P diffusion along the Σ5 (310)[001] symmetric tilt grain boundary in fcc Rh | RPBE (remark: the same calculation in r2SCAN missed its lab check) | Em(P_Rh–V_Rh) along [001]: 1.06 eV | Em(P_Rh–V_Rh) along [1-30]: 1.06 eV | diffusion barrier of the P interstitial or interstitialcy along [001]: 1.30 eV | diffusion barrier of the P interstitial or interstitialcy along [1-30]: 1.50 eV